Simulation summary

MACE-MPA-0+D3(BJ) (machine-learned potential) predicts that Cu2ZrS3 (space group P21/m) has a frequency of the lowest Γ-point optical mode (negative values denote imaginary frequencies) of 64.31 cm⁻¹.